Calculated properties

| Crystal | Symmetry | System | Functional | Remark | Result |
|---|---|---|---|---|---|
| gas-phase reaction NFCl2 → NFCl + Cl | - | - | ωB97M(2)//PBE0-D3(BJ) | not checked against measurements | enthalpy of bond dissociation at 298 K 148.8 kJ/mol |
| amorphous multicomponent oxide with In, Ga and Zn cations in a mole ratio of 1:3:2 | - | Ga atom (bonded to 4 O; 2.91 Å from the defect) at an O vacancy holding one H (charge -1; as H on metal; the missing O was bonded to 1 In, 1 Ga and 2 Zn; nearest metals Ga at 1.5 Å, Zn at 1.9 Å, Zn at 2.6 Å, In at 2.7 Å and Ga at 3.6 Å) | DFT-r2SCAN | not checked against measurements; a learned potential made the glass; it may ionize in a larger cell; metals trap two of the electrons, and in HSE06 such forms are almost never as stable as charge +1; without the cell's charged background, about 0.2 eV higher per unit of positive charge; with the core hole its sign may differ | Ga 1s binding energy shift in the initial-state approximation, relative to the Ga mean in the pristine film -0.15 eV; ΔEB(Ga 1s, initial state) with respect to the same site in the defect-free cell -0.24 eV |
| intermediate in the aqueous cleavage of the Si-N bond of Si(OH)3-NHSiH3 (a cluster model of silicon nitride) by water (helped by H2SO4) | - | 3 further explicit waters, etchant at 1 mol/L, its parts already together, associative path; at this point: adduct | B3LYP-D4/C-PCM | - | Si(central)–N(leaving) bond length 1.947 angstrom |
| otherwise H-terminated Si(001)-(2×1) | - | reaction GeCl2(g) → GeCl2* (addition to dangling bonds; the Ge atom bridges the two sites) at the two atoms of one dimer (bare Si and bare Si), 2.36 nm² surface cell | HSE06-D3(BJ)//r2SCAN+rVV10 | not checked against measurements; one of the step's bonds has already formed | adsorption energy before reaction (negative if bound) -2.48 eV |
| reaction AlCpI* → AlI* + (Cp)* on Al-terminated θ-CuAl2(001) | - | - | RPBE//rev-vdW-DF2 | this method puts whole depositions too far uphill | reaction energy at infinite separation of the adsorbed species 0.14 eV |
| amorphous Al2O3 with 7.2 OH per nm² | - | reaction C3H9OSi* + H* → C3H10OSi at a full inhibitor layer of hexamethyldisilazane (bound by SiMe3(NHSiMe3) + H* → SiC3H9* + SiC3H11N; 2.7 per nm²), 1.11 nm² cell | r2SCAN+rVV10 | one patch of a glass that a learned potential made; the slab has a lower form | Bader partial charge on the reacting Al atom in the transition-state structure 2.59 e; Bader partial charge on the reacting H atom in the transition-state structure 0.64 e |
| (2×2) phase of fcc-site O on Ir(111) at 1/4 ML coverage | - | Cl atom (in ClSi; bonded to Si) of reacted SiH3Cl (split into ClSi (on Ir and O), 2 × H (on Ir) and OH (with O from the slab, with no bond to the surface)), at a coverage of 0.98/nm² | r2SCAN on r2SCAN+rVV10 geometries | other products may be lower | ground-state Bader charge of Cl -0.72 e; Cl Bader charge (core-hole state, incl. hole charge) -0.01 e; gain in QTAIM electron population of the adsorbate due to the core hole (exaggerates the charge transfer) 0.59 |
| pristine molybdenum (110) substrate | - | C atom (bonded to 2 H and 2 C) of intact adsorbed Si(nPr)Cl3, at a coverage of 0.89/nm² | RPBE ΔSCF on r2SCAN+rVV10 geometries | its lab check passed, but had no case like this; at best metastable, as a reacted form is lower | C 1s binding energy (referenced to the Fermi level, calibrated to one measured line) 285.34 eV |
| 4H-SiC | - | Si_C, 4H polytype, charge +1, spin 1/2, on the quasi-cubic site of C, about C1 symmetry, nucleus: C with 4 Si at 1.87 to 1.91 Å, 3.11 Å from the atom with the most spin, mean of 2 alike | PBEsol on HSE06 geometries | - | ¹³C isotropic hyperfine parameter a_iso 9.47 MHz; ¹³C anisotropic hyperfine parameter b (A∥ = a + 2b) 10.2 MHz; net unpaired spin inside the atomic Voronoi polyhedron 0.094 electrons |
| the aqueous reaction H3PO4 + SiH2(OH)(SiH3) → H2O + P(O)(OH)2(OSiH2SiH3) | - | undissociated molecules at 1 mol/L in pure water, no explicit solvent | DLPNO-CCSD(T)/CBS//B3LYP-D4 plus ωB97M-V/SMD solvation | checked against only a few measurements | reaction free energy at 25 °C 0.8 kJ/mol |
| MgO | #225 | Ca_Mg, neutral charge state, defect density 1×10²⁰ cm⁻³ | PBEsol (partly with r2SCAN force constants) + T-matrix and Boltzmann transport | the same calculation in r2SCAN missed its lab check | lattice thermal conductivity reduction at 300 K 11 %; defect-induced thermal resistivity at 300 K 2.4 m K/kW |
| bare W(110) | - | MoOCl4 adsorbed on a full inhibitor layer of aniline (bound by aniline → C6H6N* + ½ H2; 2.0 per nm²), 1.48 nm² cell | transition-state theory on rev-vdW-DF2//r2SCAN+rVV10 | not checked against measurements; with estimated vibrations | Arrhenius activation energy of molecular desorption at 400 °C 4.92 eV; log10 k_des (k_des in s⁻¹) for desorption of the intact molecule at 250 °C -29.5; log10 k_des (k_des in s⁻¹) for desorption of the intact molecule at 400 °C -18.9; log10 k_des (k_des in s⁻¹) for desorption of the intact molecule at 550 °C -12.2 |
| a-SiO2 slab with 4.1 surface OH per nm² | - | reaction O-[C3H9Si]* + SiH(NMe2)3 → O-SiH(NMe2)2* + [C3H9Si]NMe2 (SiH(NMe2)3 = tris(dimethylamino)silane) at a full inhibitor layer of (dimethylamino)trimethylsilane (bound by SiMe3(NMe2) + H* → SiC3H9* + C2H7N; 2.8 per nm²), 1.45 nm² supercell | r2SCAN+rVV10 | not checked against measurements; one patch of a glass that a learned potential made; the slab has a lower form | apparent barrier (transition state vs. separated reactants) 2.10 eV; activation barrier from the adsorbed state 2.73 eV; energy of the adsorbed products relative to the separated reactants 1.51 eV; overall reaction energy, separated reactants to separated products -0.03 eV |
| Be + Hg system (two neutral atoms in free space) | - | pair energy minus the sum of the isolated-atom energies, lowest state found | scalar-relativistic MP2 | not checked against measurements | two-body interaction energy at 0.5 Å separation 536.1 eV; two-body interaction energy at 0.6 Å separation 312.8 eV; two-body interaction energy at 0.7 Å separation 192.6 eV; two-body interaction energy at 0.8 Å separation 119.5 eV; two-body interaction energy at 0.9 Å separation 75.01 eV; two-body interaction energy at 1 Å separation 48.23 eV |
| the gas-phase dissociative ionization e⁻ + CHF2CF2 → C2F4 + H⁺ + 2 e⁻ | - | parent molecule: 1,1,2,2-tetrafluoroethyl radical | r2SCAN-D4//ωB97X-D3(BJ) | not checked against measurements | thermodynamic energy threshold E_thr at 0 K 15.84 eV |
| CCCHCCHO adsorbed on the Cu (111) facet | - | - | optB88-vdW//rev-vdW-DF2 | the same calculation in rev-vdW-DF2 missed its lab check | energy of formation from CH4(g), H2O(g) and H2(g) 8.40 eV |
| process that consumes Ni(PF3)4(g), 2 SiCl4(g) and 4 H2(g) to deposit NiSi2(s) and evolve 4 PF3(g) and 8 HCl(g) | - | - | ωB97M-V with measured sublimation enthalpies and rev-vdW-DF2's formation energy of the solid | this method missed its lab check | ΔrH(298 K) 6.08 eV |
| InGaZnO4 quenched into the amorphous state at 270 K ps⁻¹ | - | In atom (with a share of the trapped electrons; neighbours O at 2.08, 2.10 and 2.23 Å; nearest metal Zn at 2.66 Å; 1.57 Å from the defect) at an O vacancy holding one H (charge -1; as H on metal; the missing O was bonded to 1 In and 3 Zn; nearest metals In at 1.6 Å, In at 1.8 Å, Zn at 2.0 Å, Zn at 3.6 Å and In at 3.9 Å) | DFT-r2SCAN | such values missed their lab check, which had only other elements; a learned potential made the glass; metals trap two of the electrons, and in HSE06 such forms are almost never as stable as charge +1; includes a lasting rearrangement of the glass | ¹¹⁵In nuclear quadrupole coupling constant (C_Q) 333 MHz; ηQ 0.83 |
| hydrogenated amorphous SiCN with 21 atomic percent hydrogen (simulated as Si46N32C26H28) | - | reaction Si-H + HF → Si-F + H2 of one molecule with one Si-H bond, lowest located in a site search for this bond type | rev-vdW-DF2 on r2SCAN+rVV10 geometries | barely checked against measurements; the glass is a bond-switching model; this glass's gap and easiest reactions may be those of defects; probably about 0.2 eV too low, to judge by coupled cluster on molecules; a higher saddle may lie on the way | reaction barrier measured from the free molecule and the empty glass 0.34 eV |
| zinc-blende GeSi | F-43m | Mn on Ge's site, ordered model, neutral, 3 unpaired electrons | DFT-PBEsol | rough, as its electronic state depends on the k-points | on-site IFC of Mn (softest axis) 9.5 eV/Å²; Mn self-force constant in the principal direction of intermediate stiffness 9.5 eV/Å²; on-site IFC of Mn (stiffest axis) 11.4 eV/Å² |
| GaN(0001) with co-adsorbed H on surrounding sites | - | reaction OH* + H* → O* + H2(g) (elimination from an adsorbed fragment; the group's H leaves with the other site's H) at two neighbouring top atoms (Ga-OH and Ga-H), three out of four top-layer atoms carry H, 1.05 nm² simulation cell | ωB97M-V//r2SCAN+rVV10 | not checked against measurements; the surface rearranged as it relaxed | activation energy Ea 1.62 eV; backward barrier from the adsorbed products 0.36 eV |
| Mn adatom on a free-standing 1H-WSe2 monolayer with a V_Se2 column vacancy (top and bottom Se of the same column missing) | - | adatom at its binding site | r2SCAN+rVV10 | this method missed its lab check | out-of-plane distance from the center plane of the sheet 1.95 angstrom |
| hydroxylated wurtzite ZnO(0001) with a bridging OH density of 5.6 × 10¹⁴ cm⁻² | - | O atom (in C2H5O3Zn; bonded to C and O) of the adsorbed product of the step O-ZnEt* + O3 → O-Zn(OOOEt)* (earlier: ZnEt2 binds at O-H and loses Et as C2H6), at a coverage of 0.92/nm² | PBEsol ΔSCF on r2SCAN+rVV10 geometries | its lab check passed, but had no case like this; the slab has an unscreened polarization field; the slab's own field lowers the top's lines by roughly 0.2 eV against the substrate's; the product may have lower forms; less sure, as electrons probably drifted into a level that the hole pulls down | O 1s BE (vs. E_vac of the adsorbate-free surface, one-point calibration to experiment) 536.45 eV; EB(O 1s) − EB(substrate O 1s) 2.93 eV |
| a-HfO2 slab with 6.7 surface OH per nm² | - | reaction Ru(tmm)(CO)3 → Ru(tmm)(CO)2* + CO (Ru(tmm)(CO)3 = tricarbonyl(trimethylenemethane)ruthenium) at a full inhibitor layer of acetylacetone (enol) (bound by Hacac + OH* → C5H7O2* + H2O; 3.3 per nm²), 1.19 nm² supercell | HSE06-D3(BJ)//r2SCAN+rVV10 | not checked against measurements; from a constrained structure, not a true saddle; one patch of a glass that a learned potential made | apparent barrier (transition state vs. separated reactants) 3.72 eV; activation barrier from the adsorbed state 4.30 eV; inhibitor-induced shift in transition-state energy (inhibited minus uninhibited surface, each at its best site) 3.01 eV |
| amorphous In2O3 | - | O atom (bonded to 4 In; 3.94 Å from the defect) at an O vacancy (charge +2; the missing O was bonded to 4 In; nearest metals In at 2.1 Å, In at 2.2 Å, In at 2.9 Å, In at 3.0 Å and In at 3.9 Å) | LAK on r2SCAN geometries | such values missed their lab check; a learned potential made the glass | ¹⁷O C_Q -1.85 MHz |
| bare C54-TiSi2(001) | - | reaction C3H9Si* + H2 → C3H10Si + H* at a full inhibitor layer of (dimethylamino)trimethylsilane (bound by SiMe3(NMe2) → SiC3H9* + C2H6N*; 1.3 per nm²), 1.57 nm² cell | rev-vdW-DF2//r2SCAN+rVV10 | r2SCAN+rVV10 missed its lab check on layers' densities and losses; the slab has a lower form | overall reaction energy, separated reactants to separated products 0.51 eV |
| Ca (single atom) / free-standing pristine 1L 1H-NbS2 | - | - | r2SCAN+rVV10 on rev-vdW-DF2 geometries | not checked against measurements; noisy, as this method makes the sheet falsely magnetic | through-sheet diffusion barrier from where the atom lands 5.26 eV |
| electron-induced loss of a singly charged iodine cation from gas-phase TeI3 leaving neutral TeI2 and 2 free electrons | - | - | CCSD(T)//ωB97X-D3(BJ) | not checked against measurements | thermodynamic energy threshold E_thr at 0 K 10.71 eV |
| SiF2N(CH3)2* → N(CH3)2* + SiF2* on the Si-terminated (10-11) surface of hexagonal MoSi2 | - | - | harmonic transition-state theory on r2SCAN+rVV10//rev-vdW-DF2 | the same calculation in rev-vdW-DF2 missed its lab check on barriers | lg(k_fwd/s⁻¹) at 200 °C 4.6; lg(k_fwd/s⁻¹) at 300 °C 6.1; lg(k_fwd/s⁻¹) at 400 °C 7.2; lg(k_rev/s⁻¹) at 300 °C, site-normalised, unit coverages 5.8 |
| atomic carbon overlayer on the molybdenum/nitrogen-terminated (001) facet of beta-phase Mo2N | - | surface cell area 1.08 nm² | RPBE//rev-vdW-DF2 | not checked against measurements | mean reaction energy per adsorbate for forming the adlayer from CH4(g) and H2(g), at 0.9 nm⁻² 0.98 eV; mean reaction energy per adsorbate for forming the adlayer from CH4(g) and H2(g), at 3.7 nm⁻² 1.09 eV; mean reaction energy per adsorbate for forming the adlayer from CH4(g) and H2(g), at 5.6 nm⁻² 1.30 eV |
| the aqueous reaction H2O2 + Sc(OH)2(NHSc(OH)2(H2O))(H2O) → Sc(OH)2(OOH)(H2O) + Sc(OH)2(NH2)(H2O) | - | undissociated molecules at 1 mol/L in pure water, no explicit solvent | DLPNO-CCSD(T)/CBS//B3LYP-D4 plus ωB97M-V/SMD solvation | checked against only a few measurements | reaction free energy at 25 °C -62.2 kJ/mol |
| zinc blende ZnO with Mg on 58.3% of the cation sites | - | stress-free, one quasi-random Mg28Zn20O48 cell | DFT (LDA) | not checked against measurements | unit-cell edge length a 4.504 angstrom |